Ti2CrTe6 [P-3m1, #164]
functional: r2SCAN+rVV10
remark: metallic, and in good metals electrons carry most of the heat
bulk over shear modulus: 1.77
longitudinal sound speed: 3.12 km/s
transverse sound speed: 1.77 km/s
mean sound speed: 1.97 km/s
Debye temperature: 196 K
minimum lattice thermal conductivity: 0.41 W/(m K)

PrAsS [Pnma, #62]
functional: r2SCAN
remark: metallic, and in good metals electrons carry most of the heat
bulk over shear modulus: 1.55
longitudinal sound speed: 5.04 km/s
transverse sound speed: 2.96 km/s
mean sound speed: 3.28 km/s
Debye temperature: 342 K
minimum lattice thermal conductivity: 0.75 W/(m K)